At the r2SCAN ΔSCF on r2SCAN+rVV10 geometries level, a Si atom (in H2ISi; bonded to 2 H and I, and to Ge of the surface) of reacted SiH2I2 (split into H2ISi (on Ge) and I (on Si)) on (OH + H)/Si0.5Ge0.5(100) (Si–OH and Ge–H on each dimer, alternate sides of the row) (areal coverage of 0.82 per square nanometer) (remark: not checked against measurements; one random arrangement of the alloy; other products may be lower) shows a chemical shift of the silicon 2p3/2 binding energy relative to Si with 2 H and 2 I neighbours in SiH2I2 vapour of -2.81 eV, a Si 2p3/2 core-level shift excluding final-state screening (vs. Si coordinated to 2 H and 2 I in SiH2I2 gas) of -0.91 eV and a core-hole screening contribution to the Si 2p3/2 BE shift (referenced to Si with 2 H and 2 I bonded neighbors in SiH2I2 vapor) of -1.90 eV.
According to HSE06 ΔSCF on r2SCAN+rVV10 geometries, a Si atom (in C2H8NSi; bonded to 2 H and N, and to N of the surface) of reacted SiH3(NMe2) (split into C2H8NSi (on N and Si) and H (on Si)) on adsorbate-free β-Si3N4(0001) (areal coverage of 0.67 per square nanometer) (remark: not checked against measurements; the surface is metastable, as it has a lower form; other products may be lower) has a core-level Si 2p3/2 binding-energy shift (relative to Si bonded to 3 H and N in gaseous SiH3(NMe2)) of 0.76 eV.
According to r2SCAN ΔSCF on r2SCAN+rVV10 geometries, a Si atom (in C8H20N2Si; bonded to 2 N, and to O and 2 Ru of the surface) of reacted SiH2(NEt2)2 (split into C8H20N2Si (on O and Ru) and 2 × H (on Ru)) on Ru(0001)-(2×2) with 0.25 ML of O in hcp sites (areal coverage of 0.57 per square nanometer) (remark: not checked against measurements; other products may be lower) has a core-level Si 2p3/2 binding-energy shift (relative to Si bonded to 2 H and 2 N in gaseous SiH2(NEt2)2, after adding the adsorbate-free surface's work function) of -0.15 eV, an initial-state part of the Si 2p3/2 shift (relative to Si bonded to 2 H and 2 N in gaseous SiH2(NEt2)2, after adding the adsorbate-free surface's work function) of 2.35 eV and a final-state (screening) part of the Si 2p3/2 shift (relative to Si bonded to 2 H and 2 N in gaseous SiH2(NEt2)2, after adding the adsorbate-free surface's work function) of -2.50 eV.
At the HSE06 ΔSCF on r2SCAN+rVV10 geometries level, a Si atom (in H2ISi; bonded to 2 H and I, and to O of the surface) of reacted SiH2I2 (split into H2ISi (on O) and I (on In)) on bare (111) surface of cubic bixbyite In2O3 (areal coverage of 0.56 per square nanometer) (remark: not checked against measurements; other products may be lower) shows a chemical shift of the silicon 2p3/2 binding energy relative to Si with 2 H and 2 I neighbours in SiH2I2 vapour of -0.57 eV.
According to HSE06 ΔSCF on r2SCAN+rVV10 geometries, a Si atom (in H5O3Si2; bonded to H, O and Si, and to O of the surface) of the adsorbed product of the step O-SiH2(SiH3)* + O3 → O-SiH(SiH3)(OOOH)* (earlier: Si3H8 binds at O-H and loses SiH3 as SiH4) on (101)-oriented α-cristobalite SiO2 with a single-silanol surface concentration of 4.9 × 10¹⁴ cm⁻² (areal coverage of 0.61 per square nanometer) (remark: not checked against measurements; the product may have lower forms) has a core-level Si 2p3/2 binding-energy shift (relative to Si bonded to 2 H and 2 Si in gaseous Si3H8) of 1.19 eV.
According to PBEsol ΔSCF on r2SCAN+rVV10 geometries, a Si atom (in H8NSi3; bonded to 3 H and N, and to Cu of the surface) of reacted trisilylamine (split into H8NSi3 (on Cu) and H (on Cu)) on pristine Cu(100) (areal coverage of 0.99 per square nanometer) (remark: not checked against measurements; other products may be lower) has a Si 2p3/2 CLS (reference: Si bonded to 3 H and N in SiH3(NSi2H6) gas, WF of the adsorbate-free surface added) of -1.46 eV.
At the HSE06 ΔSCF on r2SCAN+rVV10 geometries level, a Si atom (bonded to 2 H and 2 N, and to O of the surface) of intact adsorbed SiH2(NEt2)2 on amorphous InGaZnO4 bearing 6.9 OH groups per square nanometer (areal coverage of 0.43 per square nanometer) (remark: not checked against measurements; one small patch, and a learned potential made the glass; the surface is metastable, as it has a lower form; at best metastable, as a reacted form is lower; a bond of the surface opens) shows a core-electron binding-energy shift, Si 2p3/2, relative to Si bonded to 2 H and 2 N in SiH2(NEt2)2 gas of -0.78 eV.
According to RPBE ΔSCF on r2SCAN+rVV10 geometries, a Si atom (bonded to Ti of the surface) of intact adsorbed SiI4 on TiN(100) (clean surface) (areal coverage of 0.86 per square nanometer) (remark: not checked against measurements; partly dissociated, with a bond stretched by over 18%; at best metastable, as a reacted form is lower) has a work-function-corrected Si 2p3/2 binding energy shift vs. Si with 4 bonded I neighbours in SiI4 vapour (Φ of the adsorbate-free surface added) of -6.38 eV.
According to HSE06 ΔSCF on r2SCAN+rVV10 geometries, a Si atom (in C2H6ClSi; bonded to 2 C and Cl, and to C of the surface) of reacted SiMe3Cl (split into C2H6ClSi (on C and Si) and CH3 (on Si)) on bare 4H-SiC(11-20) (coverage 0.93 per nm²) (remark: not checked against measurements; other products may be lower) has a Si 2p3/2 XPS chemical shift vs. Si bonded to 3 C and one Cl in gas-phase TMCS of 0.18 eV.
At the HSE06 ΔSCF on r2SCAN+rVV10 geometries level, a Si atom (in Cl2Si; bonded to 2 Cl, and to 2 O of the surface) of the adsorbed product of the step SiCl3* → SiCl2* + Cl* (earlier: Si2Cl6 dissociates at its bond to SiCl3; SiCl3 = trichlorosilyl) on bare monoclinic ZrO2(-111) (coverage 0.75 per nm²) (remark: not checked against measurements; the product may have lower forms) shows a Si 2p3/2 binding energy shift relative to Si bonded to 3 Cl and Si in gas-phase Si2Cl6 of -1.98 eV.
According to PBEsol ΔSCF on r2SCAN+rVV10 geometries, a Si atom (in C6H18N3Si; bonded to 3 N, and to 2 Pd of the surface) of reacted SiH(NMe2)3 (split into C6H18N3Si (on Pd) and H (on Pd)) on bare Pd(111) (coverage 0.95 per nm²) (remark: not checked against measurements; other products may be lower) has a core-level Si 2p3/2 binding-energy shift (relative to Si bonded to H and 3 N in gaseous SiH(NMe2)3, after adding the adsorbate-free surface's work function) of 0.13 eV.
According to r2SCAN ΔSCF on r2SCAN+rVV10 geometries, a Si atom (in C4H11NSi; bonded to 2 H and N, and to 3 Mo of the surface) of reacted SiH3(NEt2) (split into C4H11NSi (on Mo) and 2 × H (on Mo)) on bare Mo(110) (coverage 0.89 per nm²) (remark: not checked against measurements; other products may be lower) has a core-level Si 2p3/2 binding-energy shift (relative to Si bonded to 3 H and N in gaseous SiH3(NEt2), after adding the adsorbate-free surface's work function) of -1.82 eV, an initial-state part of the Si 2p3/2 shift (relative to Si bonded to 3 H and N in gaseous SiH3(NEt2), after adding the adsorbate-free surface's work function) of 1.36 eV and a final-state (screening) part of the Si 2p3/2 shift (relative to Si bonded to 3 H and N in gaseous SiH3(NEt2), after adding the adsorbate-free surface's work function) of -3.18 eV.
At the r2SCAN ΔSCF on r2SCAN+rVV10 geometries level, a Si atom (bonded to 2 H and 2 I) of intact adsorbed SiH2I2 on pristine Co(0001) (areal coverage of 1.19 per square nanometer) (remark: not checked against measurements; at best metastable, as a reacted form is lower) shows a work-function-corrected Si 2p3/2 BE shift (adsorbate-free surface Φ added) relative to Si coordinated by 2 H and 2 I in gas-phase SiH2I2 of -2.32 eV, an initial-state ΔBE of Si 2p3/2 (reference: Si bonded to 2 H and 2 I in SiH2I2 vapor, work function of the adsorbate-free surface added) of 1.07 eV and a final-state (screening) part of the Si 2p3/2 shift (relative to Si bonded to 2 H and 2 I in gaseous SiH2I2, after adding the adsorbate-free surface's work function) of -3.39 eV.